compound & system & functional & remark & switching-induced shift of the electron injection barrier (P away from minus toward the electrode) [eV] \\
\hline
a shorted capacitor of polar (Pca21) HfO2 (001) between Ti-ended TiN(111) electrodes & 8 cation planes thick, rock-salt TiN strained to fit the film, abrupt single-domain model, polarization counted from cubic fluorite & PBEsol with a finer k-mesh on r2SCAN+rVV10 geometries & the same calculation in r2SCAN+rVV10 missed its lab check; includes any change in the interface's bonding & -0.01 \\
a shorted capacitor of polar (Pca21) Hf0.5Zr0.5O2 (001) between Zr-ended ZrN(111) electrodes & 8 cation planes thick, ordered alloy, rock-salt ZrN strained to fit the film, abrupt single-domain model, polarization counted from cubic fluorite & RPBE on r2SCAN+rVV10 geometries & the same calculation in r2SCAN+rVV10 missed its lab check; the electrode is strained by up to 6.7%; a band edge is near the Fermi level in r2SCAN+rVV10, so carriers may spill into the film; includes any change in the interface's bonding & 0.61 \\
MFM capacitor at V = 0 (film: Pca21 Hf₀.₅Zr₀.₅O₂ (001), both electrodes: TiN (111) with Ti termination) & 8 cation planes thick, ordered alloy, rock-salt TiN strained to fit the film, abrupt single-domain model, polarization counted from cubic fluorite, with Ti in place of all the outermost cations at its top interface, at the bottom electrode & TASK on r2SCAN+rVV10 geometries & the same calculation in r2SCAN+rVV10 missed its lab check; sensitive to spin; includes any change in the interface's bonding & 0.51 \\
short-circuited TiC(001)/KNbO₃(001)/TiC(001) heterostructure with KNbO₃ in the tetragonal P4mm phase & 17 cation planes thick, ending in NbO2, rock-salt TiC strained to fit the film, abrupt single-domain model & PBEsol on r2SCAN+rVV10 geometries & the same calculation in r2SCAN+rVV10 missed its lab check; the electrode is strained by up to 8.1%; sensitive to the k-mesh; carriers spilled into the film in r2SCAN+rVV10, so barriers and fields reflect a pinned band edge, not the interface; includes any change in the interface's bonding & 0.30 \\